α-quartz SiO2(0001) with 9.7 geminal silanols per nm², then modified (OH replaced by Cl: 9.7 per nm²), recoil ejection of SiCl3 from the surface, kick along the outward normal to the group SiCl3 as a whole, which has 1 Si-O bond to the surface and whose Si lies 1.94 Å below the highest atom, 1.44 nm² cell at 0 K | r²SCAN molecular dynamics (remark: not checked against measurements) | outward kinetic energy left to the SiCl3 once it has escaped (estimated after a recoil of 15.58 eV): 0.73 eV | outward kinetic energy left to the SiCl3 once it has escaped (estimated after a recoil of 16.35 eV): 0.70 eV | outward kinetic energy left to the SiCl3 once it has escaped (estimated after a recoil of 18 eV): 1.06 eV | outward kinetic energy left to the SiCl3 once it has escaped (estimated after a recoil of 18.99 eV): 2.39 eV
amorphous Ga-Zn oxide (Ga:Zn = 5:1), Ga atom (bonded to 5 O; 3.68 Å from the defect) at an O vacancy holding one H (charge +1; as H on metal; the missing O was bonded to 3 Ga and 1 Zn; nearest metals Ga at 1.7 Å, Ga at 2.1 Å, Ga at 2.3 Å, Zn at 2.8 Å and Ga at 3.5 Å) | r2SCAN meta-GGA (remark: such values missed their lab check; a learned potential made the glass) | quadrupole coupling C_Q of ⁷¹Ga: 13.9 MHz | field-gradient asymmetry η: 0.41
theta-alumina, Si<sub>Al</sub>-Mg<sub>Al</sub>, ground-state structure at each charge state q | r2SCAN meta-GGA (remark: the pair may not be bound; not checked against measurements) | lowest principal value of the elastic dipole (positive if it expands the crystal) (charge -2, Fermi level at the valence band top): 4.2 eV | middle principal value of the elastic dipole (positive if it expands the crystal) (charge -2, Fermi level at the valence band top): 13.0 eV | highest principal value of the elastic dipole (positive if it expands the crystal) (charge -2, Fermi level at the valence band top): 21.2 eV
rhombohedral aluminum fluoride, Pt<sub>Al</sub> | HSE06 hybrid DFT (remark: this charge state isn't settled) | distance from the Pt atom to its nearest neighbour, F (charge +2): 1.87 Å | displacement of the Pt atom from the lattice site (charge +2): 0.00 Å | distance from the Pt atom to its nearest neighbour, F (charge +1): 1.91 Å | displacement of the Pt atom from the lattice site (charge +1): 0.00 Å | distance from the Pt atom to its nearest neighbour, F (charge 0): 1.96 Å | displacement of the Pt atom from the lattice site (charge 0): 0.00 Å
monoclinic ZrO2 in P21/c, Mg on Zr's site next to Ti on Zr's site, charge 0 | r2SCAN meta-GGA (remark: such values missed their lab check) | initial-state O 1s binding-energy shift from the perfect crystal (one atom 3.0 Å from the defect's centre): 2.33 eV | initial-state O 1s binding-energy shift from the perfect crystal (one atom 3.2 Å from the defect's centre): -0.09 eV | initial-state O 1s binding-energy shift from the perfect crystal (one atom 3.3 Å from the defect's centre): -0.09 eV | initial-state O 1s binding-energy shift from the perfect crystal (one atom 3.6 Å from the defect's centre): -0.08 eV | initial-state O 1s binding-energy shift from the perfect crystal (one atom 3.8 Å from the defect's centre): -0.18 eV | initial-state O 1s binding-energy shift from the perfect crystal (one atom 4.1 Å from the defect's centre, the lower in value of 2 sorts there): -0.37 eV
metal-ferroelectric-metal stack of (001)-oriented P4mm PbZr<sub>0.5</sub>Ti<sub>0.5</sub>O<sub>3</sub> and Al(001) electrodes at zero bias, 16 cation planes thick, ending in (Zr,Ti)O2 below and PbO above, ordered alloy, fcc Al strained to fit the film, abrupt single-domain model, at the top electrode | r²SCAN+rVV10 (remark: this method missed its lab check; an electrode reconstructed; carriers spilled into the film in r2SCAN+rVV10, so barriers and fields reflect a pinned band edge, not the interface; includes any change in the interface's bonding) | change in the electron barrier on polarization switching (pointing away from the electrode minus toward it): 0.36 eV | effective screening length: 0.019 Å
gas-phase ion-pair formation e⁻ + InMe2(NMe2) → InMe2⁻ + NMe2⁺ (rearranged) + e⁻ | r²SCAN-D4//ωB97X-D3(BJ) (remark: not checked against measurements) | thermochemical threshold energy at 0 K: 7.25 eV
SiC in P63mc, Nb on Si's site at the Si core of the basal 90° Shockley partial, 4H polytype, Burgers vector 1/3⟨1-100⟩, line along ⟨11-20⟩, glide plane (0001), core structure: glide set, with the double-period reconstruction, one defect per 12.3 Å of line | r2SCAN meta-GGA | distance from Nb to its nearest atom (in the bulk, charge +1): 2.02 Å | Löwdin charge of Nb (in the bulk, charge +1): 1.23 e
amorphous Ga-Zn oxide (Ga:Zn = 1:5), O atom (bonded to 1 Ga and 3 Zn at 1.88 to 2.07 Å), defect-free, quenched sample 5 | r2SCAN meta-GGA (remark: such values missed their lab check; a learned potential made the glass) | quadrupole coupling C_Q of ¹⁷O: -2.65 MHz | field-gradient asymmetry η: 0.58
HZO in Cmmm, Li<sub>Hf</sub>, at the chemical-potential limit giving the lowest formation energy, Δμ(Li) = -2.77 eV, Δμ(Hf) = -9.21 eV (elemental references) | r²SCAN with HSE06 band edges + a polaron self-interaction correction (remark: the host itself is unstable; the chemical potentials are unsure; not checked against measurements) | formation energy with Fermi level at valence band top (charge -2): 7.28 eV
BaF2(111), reaction Ba* + NH3(g) → Ba(NH3)* at a top Ba atom (originally bonded to 7 F), 1.48 nm² cell | r²SCAN+rVV10 (remark: not checked against measurements) | reaction energy of the ligand's uptake: -0.46 eV
wurtzite gallium nitride, Mn<sub>Ga</sub>-B<sub>Ga</sub>, charge +2, spin 1, about Cs symmetry, nucleus: Ga with 4 N at 1.94 to 2.02 Å, 3.18 Å from the atom with the most spin, mean of 2 alike | HSE06 hybrid DFT (remark: the isotropic part lacks core polarization) | principal ⁶⁹Ga hyperfine value (smallest in size): 23.5 MHz | principal ⁶⁹Ga hyperfine value (middle in size): 23.8 MHz | principal ⁶⁹Ga hyperfine value (largest in size): 28.5 MHz
chlorinated rutile TiO2(110), with 2.6 terminal Cl and 2.6 bridging Cl per nm², O atom (bonded to Ru, and to Ti of the surface; one of 2 alike) of intact adsorbed RuO4, coverage 0.87 per nm² | r²SCAN on r²SCAN+rVV10 geometries (remark: less sure, as electrons probably drifted into a level that the hole pulls down) | Bader charge of O (with the core hole, counting its charge): -0.51 e | adsorbate's gain of Bader electrons with the core hole (which overstates the charge transfer): 0.57
the reaction CH3CHCH2* → CH2CHCH2* + H* on Pt(111) | RPBE//rev-vdW-DF2 | activation barrier from the adsorbed reactant: 0.98 eV | energy of the transition state relative to the gas-phase reactant: 0.47 eV
amorphous Ga-Zn oxide (Ga:Zn = 2:1), Ga atom (with a share of the trapped electrons; neighbours O at 1.87, 1.90 and 1.93 Å; nearest metal Ga at 2.46 Å; 3.48 Å from the defect) at an O vacancy holding one H (charge -1; as H on metal; the missing O was bonded to 2 Ga and 1 Zn; nearest metals Ga at 1.6 Å, Zn at 1.8 Å, Ga at 3.1 Å, Zn at 3.4 Å and Ga at 3.5 Å) | HSE06 on r²SCAN geometries (remark: such values missed their lab check; a learned potential made the glass; metals trap two of the electrons) | quadrupole coupling C_Q of ⁷¹Ga: -25.7 MHz | field-gradient asymmetry η: 0.74
the gas-phase abstraction AlH(CH3)2 + F → AlH(CH2)(CH3) + HF | CCSD(T)//ωB97X-D3(BJ) (remark: the same calculation in ωB97M-V missed its lab check on activation energies; the saddle lies below the separated products) | activation enthalpy at 298 K (from separated reactants, doublet path): -189.2 kJ/mol
Ge(100)-p(2×2) (clean, buckled dimers), band of the rock of CH3 bonded to N (the 2nd highest in wavenumber of 3 such; 4 modes per cell) at the reacting site after the step Hf(NMe2)4 → Hf(NMe2)3* + NMe2*, A<sub>cell</sub> = 1.3 nm² | DFT (PBEsol) (remark: another conformer than in r2SCAN+rVV10; the product may have lower forms) | harmonic wavenumber (intensity-weighted mean): 1097 cm-1
reaction Ru(hfac)2(CO)2* → Ru(CF3C(O)CC(CF3)O)(hfac)(CO)2* + H* on Ru(0001) precovered with 13.2 Al per nm², 1.59 nm² cell, hfac: hexafluoroacetylacetonate | rev-vdW-DF2 (remark: this method missed its lab check on clean surfaces' barriers; the surface itself rearranges; an adsorbed state may be short-lived; the barrier may be too high, as the path starts above the reactants' lowest state; the layer rearranges into a higher form than its reference, and a lower one may exist; the search may have missed a lower arrangement of the layer) | activation barrier from the adsorbed reactant: 1.61 eV
Ru substituting for Sc at the coincidence interface of Al<sub>3</sub>Sc(111) with two sheets of graphene, most stable solute position, coverage one atom per 0.87 nm², 3:16 matching of surface cells, rotation 30°, graphene strain 1.8% and 1.8% | r²SCAN+rVV10 (remark: an idealized interface, with no sites tried inside the graphene) | shortest Ru-Al distance from the solute: 2.53 Å | Bader charge of the Ru solute: -2.66 e | Voronoi volume of the Ru solute: 18.8 Å³
amorphous In-Ga-Zn-O (In:Ga:Zn = 2:3:1), Ga atom (neighbours O at 1.86, 1.87 and 1.87 Å; H at 1.64 Å; nearest metal Ga at 3.01 Å; 1.64 Å from the defect) at interstitial H (charge -1; as H on metal; nearest metals Ga at 1.6 Å, In at 1.9 Å, Ga at 2.9 Å, In at 3.3 Å and Ga at 3.4 Å) | LAK on r²SCAN geometries (remark: such values missed their lab check; a learned potential made the glass; usually not the lowest form at this charge; includes a lasting rearrangement of the glass) | quadrupole coupling C_Q of ⁷¹Ga: -13.5 MHz | field-gradient asymmetry η: 0.52
luzonite Ga3AlAs4 in P-43m, Sb on As's site, an ordered alloy | HSE06 hybrid DFT | only stable charge: 0.00 e
dissociation of adsorbed OH into adsorbed H and O on Si-terminated HfSi(210), lattice axes ordered b < c < a | optB88-vdW//rev-vdW-DF2 (remark: not checked against measurements) | reaction energy (each species adsorbed separately): -0.71 eV
hydrogenated amorphous silicon carbonitride (SiCN:H) with 21% H (modelled as Si46N32C26H28), reaction Si-C + HCl → Si-Cl + H-C of one molecule with one Si-C bond, lowest found in a search over such bonds | r²SCAN+rVV10 (remark: barely checked against measurements; the glass is a bond-switching model; this glass's gap and easiest reactions may be those of defects; probably about 0.2 eV too low, to judge by coupled cluster on molecules; the molecule may have easier ways to react) | transition-state energy (relative to the free gas and the empty glass): 0.44 eV
magnesium- and tungsten-codoped wurtzite GaN, with 12.5% and 4.17% of cation sites occupied, respectively, fully relaxed, single Ga<sub>40</sub>Mg<sub>6</sub>W<sub>2</sub>N<sub>48</sub> SQS, single domain | r²SCAN+rVV10 (remark: not checked against measurements) | elastic constant C11: 321 GPa | elastic constant C12: 129 GPa | elastic constant C13: 98 GPa | elastic constant C33: 326 GPa | elastic constant C44: 86 GPa